| Formula | Symmetry | Case | Functional | Result |
|---|---|---|---|---|
| InGaAl₂N₄ | Cm | Al_Ga (q = 0) center, 32-atom supercell | GGA-PBEsol | mean radial displacement of the defect's first coordination shell (positive outward) -0.044 Å; maximum host-atom displacement 0.055 Å |
| TaWS₃Se | C2/m | 2D sheet, 2L | r2SCAN+rVV10 | N(E) within ~0.2 eV of EF 0.416 states/eV per atom |